DFT results

AuIn2Ga (R3m); r2SCAN meta-GGA; worst-axis ρ$_{0λ}$ 11.6 ×10⁻¹⁶ Ω m²